* orthorhombic Al4Ni3Co (Pmmm, orthorhombic), point defect Zn_Al (next to 4 Co and 4 Ni), 1/16 substitution: PBEsol lattice constant a 2.816 Å, lattice constant b 4.059 Å, lattice constant c 8.121 Å, mean distance from the doped site to its 8 nearest neighbours 2.483 Å, change in volume per atom -0.066 %
* rhombohedral Al2Zr2Si2C5 (R-3m, rhombohedral): HSE06 density of states within about 0.4 eV of the Fermi level 0.106 states/eV per atom
* triclinic Hg5CdS2Se4 (P1, triclinic): B3PW91 (remark: doubtful: it includes the strain energy of another functional's geometry) energy of mixing from Cd3SSe2 and Hg3SSe2 in the Cc structure 3.507 meV/atom
* GaAl7N8 (Fmm2), neutral Al vacancy (site 2 of 4), 48-atom cell: PBEsol (remark: doubtful: the moment doesn't fit the electron count, so bands are partly filled on this k-mesh) net spin moment of the cell 0.893 μB, largest spin moment on one atom 0.113 μB